Computed values

RPA@r2SCAN predicts that SrB2Te4 (space group I422) (remark: doubtful: it includes the strain energy of another functional's geometry) has a formation energy of -0.41 eV/atom.